Simulation summary

Formula; Space group; System; observed; Functional; Remark; Surface energy σ [J/m²]
Nb2Ru3Al(110) surface; P4/mmm, tetragonal; 6.6 Å film; -; r2SCAN; -; 2.3
Ti2Al(100) surface; Pnma, orthorhombic; 10.2 Å film; -; HSEsol; doubtful: it includes the strain energy of another functional's geometry; 2.3
ordered CdS0.6Se0.2Te0.2(010) surface; Imm2, orthorhombic; 6.4 Å film; -; BEEF-vdW; doubtful: it includes the strain energy of another functional's geometry; 0.4
NaFeGe2O6 pyroxene(001) surface; -; 5.3 Å film; -; r²SCAN+rVV10; not the ground state; 1.4
LaCoPO; P4/nmm; (100) surface, 9.7 Å film; -; PBEsol; -; 1.1
ordered Mg0.25Zn0.75Te(11-20) surface; P3m1, trigonal; 6.5 Å film; -; r²SCAN+rVV10; doubtful: it includes the strain energy of another functional's geometry; 0.4
Zr2MoB6(10-10) surface; P6/mmm, hexagonal; 18.6 Å film; -; r2SCAN; -; 2.7
Hf2Zn2Ga(100) surface; Cmmm, orthorhombic; 10.5 Å film; -; HSE06; doubtful: it includes the strain energy of another functional's geometry; 1.9
Cs3ReO4(100) surface; I-42m, tetragonal; 16.8 Å film; -; PBEsol; -; 0.3
Sc5GaTe4(110) surface; I4/m, tetragonal; 12.9 Å film; -; PBEsol; -; 0.6
TaPtZn2; P4mm; (110) surface, 4.0 Å film; -; PET-OMat-S (machine-learned potential); -; 1.6
MgHg3S3Se; R3m; (11-20) surface, 6.3 Å film; -; r2SCAN; -; 0.3
Cs2HgClBr3; Immm; (100) surface, 13.6 Å film; -; r²SCAN+SOC; doubtful: it includes the strain energy of another functional's geometry; 0.2
Pd2Au2Cu(110) surface; C2/m, monoclinic; 7.1 Å film; -; optB88-vdW; doubtful: it includes the strain energy of another functional's geometry; 1.6
WRhPtNi; I-4m2; (100) surface, 5.7 Å film; -; rev-vdW-DF2; doubtful: it includes the strain energy of another functional's geometry; 3.1
AuAl8; I4/mmm; (110) surface, 12.0 Å film; -; MACE-MPA-0 (machine-learned potential); -; 0.9
YRuSn3(100) surface; I4mm, tetragonal; 9.3 Å film; -; r2SCAN; doubtful: the cells may differ in a second way, such as a distortion that only some of them made, so their differences needn't come from the stated change; 0.7
SbPS4(110) surface; C222_1, orthorhombic; 5.4 Å film; -; SCAN; doubtful: it includes the strain energy of another functional's geometry; 0.0
SrMg2Ag4(100) surface; I4/mmm, tetragonal; 3.6 Å film; -; HSE06; doubtful: it includes the strain energy of another functional's geometry; 0.9
CdO(101) surface; I4/mcm, tetragonal; 8.0 Å film; CdO (Fm-3m): mean surface energy = 0.5 J/m² (rough surface enthalpy from heat of dissolution of powder, heat of solution calorimetry); r²SCAN+rVV10; doubtful: it includes the strain energy of another functional's geometry; 0.9
RuNi4Al5(110) surface; P4/mmm, tetragonal; 4.1 Å film; -; r²SCAN+rVV10; -; 2.2
CaIrIn4(001) surface; Pmma, orthorhombic; 7.4 Å film; -; PBEsol; -; 1.0
ordered Mg0.5Zn0.5O(100) surface; P-4m2, tetragonal; 4.9 Å film; -; HISS; doubtful: it includes the strain energy of another functional's geometry; 1.3
ordered SrMg0.5Zn0.5Bi2(100) surface; I-4m2, tetragonal; 9.1 Å film; -; r2SCAN; -; 0.5